Computed values

Within r²SCAN+rVV10, Zn(C₂H₅N₅)(CO₃) in Pna2₁ is found to have a shear modulus of 8 GPa and a Young's modulus of 22 GPa. Within r²SCAN+rVV10, In4AsP3 in P-43m is found to have a volume of 26.1 Å³ per atom. Gd₂Sn₂O₇ in Fd3̄m was studied in r²SCAN, with HSE06's ε∞, where its static dielectric constant equals 18.1. SnGe₂Si in I4̄2d was studied in HSE, where its lattice thermal conductivity along a at 300 K by the Boltzmann equation in HSE06 equals 31.35 W/(m K), its lattice thermal conductivity along b at 300 K by the Boltzmann equation in HSE06 equals 31.35 W/(m K), its lattice thermal conductivity along c at 300 K by the Boltzmann equation in HSE06 equals 27.12 W/(m K), its free path beyond which half of the heat is carried at 300 K by the Boltzmann equation in HSE06 equals 438.9 nm, its mean lattice thermal conductivity with one isotope of each element at 300 K by the Boltzmann equation in HSE06 equals 34.28 W/(m K) and its share of the heat-carrying phonons' scattering that is by four-phonon collisions at 300 K by the Boltzmann equation in HSE06 equals 8.5 %. Cd₄MnTe₅ in I4̄ was studied in r²SCAN, where its shear modulus equals 14 GPa and its Young's modulus equals 37 GPa. CuSbAs₂ in I4̄2d was studied in r²SCAN, where its formation energy equals 0.04 eV per atom. CsO₃ in P2₁/c was studied in Boltzmann equation in the hybrid HSE06, where its mean width of the phonons, as a share of their frequency, at 300 K by the Boltzmann equation in HSE06 equals 75.35 %. Within r²SCAN, ScGe₂ in Cmmm is found to have a ratio of the second-greatest to the greatest of the three principal plasma energies of 0.99, a share of sunlight that a flat surface absorbs of 39 %, a transmittance of daylight through a film 10 nm thick of 19 %, a plasmonic quality −ε1/ε2 at 633 nm of 0.08, a reflectance at 633 nm of 58 % and a contrast of the reflectance between polarisations at 633 nm of 3 points.